DFT results

DFT (PBEsol) predicts that Mg4SnGeSi2N8 (space group P1) (+2% uniaxial strain along [001], other dimensions held) has a mean electron mass of 0.28 m_e.